DFT results

r2SCAN predicts that Y₂La₂PTeSe₂ (space group #10) (superlattice, 2/2 stacking) has a mean separation ⟨d⟩ between lanthanum and its 6 closest neighbors of 3.085 Å and a mean separation ⟨d⟩ between yttrium and its 6 closest neighbors of 2.952 Å.